Calculated properties

Fe3Pt3Pd2Ni4 (space group Pmm2, no. 25), +3.38% shear strain between [010] and [100] by PBE => DOS within ~0.4 eV of EF 0.970 states/eV per atom, spin polarization near EF -51.89 %, maximum spin magnetic moment on a single atom 3.156 μ_B, energy difference ΔE with respect to the unstrained lattice 5.268 meV per atom, τ_shear 3.748 GPa
Ca2Cd2AlAs (space group P-6, no. 174) by PBEsol => DOS within ~0.4 eV of EF 0.288 states/eV per atom